Calculated properties

formula  method  density of states within about 0.2 eV of the Fermi energy [states/eV per atom]
rhombohedral trinickel carbide  LDA  0.662